The reaction OH* + BuPO3H2 → O2P(OH)Bu* + H2O (BuPO3H2 = butylphosphonic acid) on TiN(111) terminated by a full O overlayer where the next N plane would sit, with one H per three O (cell footprint 0.93 nm², gas pressure set to 10 Pa) was studied in transition-state theory on optB88-vdW//r2SCAN+rVV10 (remark: r2SCAN+rVV10 missed its lab check on sticking probabilities; from a constrained structure, not a true saddle; with estimated vibrations), where its Arrhenius activation energy of the reaction from the adsorbed state at 250 °C equals 2.43 eV, its log10(k/s⁻¹) from the adsorbed state at 250 °C equals -12.2 and its log10 of the reaction probability at 250 °C equals -16.5. The reaction Hf(OtBu)4 → C16H35HfO4* + H* (by C-H scission; Hf(OtBu)4 = tetrakis(tert-butoxo)hafnium) at a full inhibitor layer of butanethiol (bound by BuSH → C4H9* + S* + ½ H2; 2.7 per nm²), less one molecule per cell, on bare W(110) (1.48 nm² cell, gas at 10 Pa) was studied in transition-state theory on optB88-vdW//r2SCAN+rVV10 (remark: not checked against measurements; with estimated vibrations), where its Arrhenius activation energy of the reaction from the adsorbed state at 250 °C equals 0.63 eV, its log10(k/s⁻¹) from the adsorbed state at 250 °C equals 3.7, its log10 of the reverse rate constant in s⁻¹ at 250 °C equals 5.2 and its log10 of the reaction probability at 250 °C equals -3.4. Within transition-state theory on rev-vdW-DF2//r2SCAN+rVV10, the reaction C8H18O3P* + H2 → OctPO3H2 + H* at a full inhibitor layer of octylphosphonic acid (bound by OctPO3H2 + OH* → PC8H18O3* + H2O; 0.7 per nm²) on methylated a-SiO₂ (SiOCH model) with 2.8 Si-CH₃ and 1.4 OH per nm² (cell footprint 1.45 nm², gas pressure set to 10 Pa) (remark: r2SCAN+rVV10 missed its lab check on layers' densities and losses; crowded by its periodic images; one patch of a glass that a learned potential made; the slab may have a lower form) is found to have an Arrhenius activation energy of the reaction from the adsorbed state at 250 °C of 1.47 eV, a log10(k/s⁻¹) from the adsorbed state at 250 °C of -3.4, a log10 of the reverse rate constant in s⁻¹ at 250 °C of 8.6 and a log10 of the reaction probability at 250 °C of -16.1. The reaction N-H* + RuCp2 → N-Ru(C5H5)* + CpH (RuCp2 = bis(cyclopentadienyl)ruthenium) at a full inhibitor layer of butanal (bound by butanal → C4H8O*; 0.9 per nm²) on amorphous Si₃N₄ surface with 4.3 NH₂ nm⁻² and 4.3 NH nm⁻² (cell footprint 1.16 nm², gas pressure set to 10 Pa) was studied in transition-state theory on HSE06-D3(BJ)//r2SCAN+rVV10 (remark: not checked against measurements; its edge-sharing tetrahedra may be unusually reactive; one patch of a glass that a learned potential made; the slab has a lower form; with estimated vibrations), where its Arrhenius activation energy of the reaction from the adsorbed state at 250 °C equals 2.56 eV, its log10(k/s⁻¹) from the adsorbed state at 250 °C equals -12.9, its log10 of the reverse rate constant in s⁻¹ at 250 °C equals 7.4, its Ea,des of the gaseous product at 250 °C (Arrhenius) equals 0.97 eV, its log10 k_des (k_des in s⁻¹) for the gaseous product at 250 °C equals 9.0 and its log10 of the reaction probability at 250 °C equals -20.7. The reaction O-H* + Ru(EtCp)(NC4H4) → O-Ru(EtCp)* + pyrrole (Ru(EtCp)(NC4H4) = (ethylcyclopentadienyl)(pyrrolyl)ruthenium) on hydroxylated monoclinic ZrO2(-111), with 4.5 bridging OH per nm² (1.33 nm² cell, gas at 10 Pa) was studied in transition-state theory on r2SCAN+rVV10 (remark: this method missed its lab check on sticking probabilities; a higher saddle may lie on the way; a lower path may exist), where its Arrhenius activation energy of the reaction from the adsorbed state at 250 °C equals 1.48 eV, its log10(ν / s⁻¹) of the reaction out of the adsorbed state at 250 °C equals 14.1, its log10(k/s⁻¹) from the adsorbed state at 250 °C equals -0.2, its log10 of the reverse rate constant in s⁻¹ at 250 °C equals 4.4 and its log10 of the reaction probability at 250 °C equals -4.0. The reaction aniline → NHPh* + H* (by N-H scission) on bare amorphous HfO2 (1.19 nm² cell, gas at 10 Pa) was studied in transition-state theory on r2SCAN+rVV10 (remark: this method missed its lab check on sticking probabilities; one patch of a glass that a learned potential made), where its Arrhenius activation energy of the reaction from the adsorbed state at 250 °C equals 0.42 eV, its log10(ν / s⁻¹) of the reaction out of the adsorbed state at 250 °C equals 13.1, its log10(k/s⁻¹) from the adsorbed state at 250 °C equals 9.0, its log10 of the reverse rate constant in s⁻¹ at 250 °C equals 9.0 and its log10 of the forward rate per site in s⁻¹ at 250 °C, ignoring the reverse reaction equals 4.4. The reaction C6H4N3* + H2 → benzotriazole + H* at a full inhibitor layer of benzotriazole (bound by benzotriazole + OH* → C6H4N3* + H2O; 3.6 per nm²) on amorphous Al2O3 with 7.2 OH per nm² (1.11 nm² cell, gas at 10 Pa) was studied in transition-state theory on HSE06-D3(BJ)//r2SCAN+rVV10 (remark: r2SCAN+rVV10 missed its lab check on layers' densities and losses; includes a surface proton's move; one patch of a glass that a learned potential made; other bonds change too; the slab has a lower form), where its Arrhenius activation energy of the reaction from the adsorbed state at 250 °C equals 1.53 eV and its log10(k/s⁻¹) from the adsorbed state at 250 °C equals -3.9. Within transition-state theory on rev-vdW-DF2//r2SCAN+rVV10, the reaction nPrCOOH → C4H7O2* + H* (by C-H scission; nPrCOOH = butanoic acid) on Ru(0001) (clean surface) (cell footprint 1.01 nm², gas pressure set to 10 Pa) (remark: this method missed its lab check on sticking probabilities) is found to have an Arrhenius activation energy of the reaction from the adsorbed state at 250 °C of 0.23 eV, a log10(k/s⁻¹) from the adsorbed state at 250 °C of 9.8, a log10 of the reverse rate constant in s⁻¹ at 250 °C of 5.8 and a log10 of the reaction probability at 250 °C of 0.0. The reaction Mo(PhEt)2 → C16H19Mo* + H* (by C-H scission; Mo(PhEt)2 = bis(ethylbenzene)molybdenum) at a full inhibitor layer of acetic acid (bound by AcOH → C2H3O* + O* + ½ H2; 3.9 per nm²) on Mo(110) (clean surface) (cell footprint 1.54 nm², gas pressure set to 10 Pa) was studied in transition-state theory on optB88-vdW//r2SCAN+rVV10 (remark: not checked against measurements; its electronic state is in doubt; with estimated vibrations), where its Arrhenius activation energy of the reaction from the adsorbed state at 250 °C equals 2.49 eV and its log10(k/s⁻¹) from the adsorbed state at 250 °C equals -11.5. Within transition-state theory on optB88-vdW//r2SCAN+rVV10, the reaction BuSH → SBu* + H* (by S-H scission; BuSH = butanethiol) on Cu(111) (clean surface) (cell footprint 0.88 nm², gas pressure set to 10 Pa) (remark: r2SCAN+rVV10 missed its lab check on sticking probabilities) is found to have an Arrhenius activation energy of the reaction from the adsorbed state at 250 °C of 0.45 eV, a log10(k/s⁻¹) from the adsorbed state at 250 °C of 8.8, a log10 of the reverse rate constant in s⁻¹ at 250 °C of 4.3 and a log10 of the reaction probability at 250 °C of -0.2.